Simulation summary

formula, system, theory, remark, result
gaseous In(acac)3, name: tris(acetylacetonato)indium, G0W0@ωB97X-D3(BJ)//ωB97X-D3(BJ), not checked against measurements, "binding energy of occupied level 20 (counted from the highest, with levels of like energy grouped) 19.0 eV; binding energy of occupied level 21 (counted from the highest, with levels of like energy grouped) 22.4 eV; binding energy of occupied level 22 (counted from the highest, with levels of like energy grouped) 23.3 eV; binding energy of occupied level 23 (counted from the highest, with levels of like energy grouped) 23.5 eV; binding energy of occupied level 24 (counted from the highest, with levels of like energy grouped) 23.7 eV; binding energy of occupied level 25 (counted from the highest, with levels of like energy grouped) 24.1 eV"
gaseous SnMe3(OCH2CF3), "name: trimethyl(2,2,2-trifluoroethoxo)tin", G0W0@ωB97X-D3(BJ)//ωB97X-D3(BJ), not checked against measurements, "binding energy of occupied level 20 (counted from the highest, with levels of like energy grouped) 24.4 eV; binding energy of occupied level 21 (counted from the highest, with levels of like energy grouped) 30.5 eV; binding energy of occupied level 22 (counted from the highest, with levels of like energy grouped) 38.0 eV; binding energy of occupied level 23 (counted from the highest, with levels of like energy grouped) 40.6 eV"
gaseous InMe2(hfac), name: (hexafluoroacetylacetonato)dimethylindium, G0W0@ωB97X-D3(BJ)//ωB97X-D3(BJ), not checked against measurements, "binding energy of occupied level 20 (counted from the highest, with levels of like energy grouped) 21.0 eV; binding energy of occupied level 21 (counted from the highest, with levels of like energy grouped) 22.0 eV; binding energy of occupied level 22 (counted from the highest, with levels of like energy grouped) 22.0 eV; binding energy of occupied level 23 (counted from the highest, with levels of like energy grouped) 22.1 eV; binding energy of occupied level 24 (counted from the highest, with levels of like energy grouped) 23.8 eV; binding energy of occupied level 25 (counted from the highest, with levels of like energy grouped) 24.4 eV"
gaseous GaCl2(NEt2), name: dichloro(diethylamido)gallium, G0W0@ωB97X-D3(BJ)//ωB97X-D3(BJ), not checked against measurements, "binding energy of occupied level 20 (counted from the highest, with levels of like energy grouped) 24.6 eV; binding energy of occupied level 21 (counted from the highest, with levels of like energy grouped) 25.0 eV; binding energy of occupied level 22 (counted from the highest, with levels of like energy grouped) 26.9 eV; binding energy of occupied level 23 (counted from the highest, with levels of like energy grouped) 27.2 eV; binding energy of occupied level 24 (counted from the highest, with levels of like energy grouped) 27.3 eV; binding energy of occupied level 25 (counted from the highest, with levels of like energy grouped) 28.2 eV"